DFT results

An O atom (bonded to C and Hf; accepting an H bond from O; one of 4 alike) of intact adsorbed Hf(OiPr)4 on non-crystalline SiO2 carrying 4.1 OH per nm² of surface (coverage 0.34 per nm²) was studied in r²SCAN on r²SCAN+rVV10 geometries (remark: one small patch, and a learned potential made the glass; the surface is metastable, as it has a lower form; at best metastable, as a reacted form is lower), where its Bader charge of O (ground state) equals -1.24 e, its Bader charge of O (with the core hole, counting its charge) equals -0.72 e, its adsorbate's gain of Bader electrons with the core hole (which overstates the charge transfer) equals 0.09 and its range of the initial-state O 1s shifts over the like atoms (highest less lowest) equals 0.24 eV.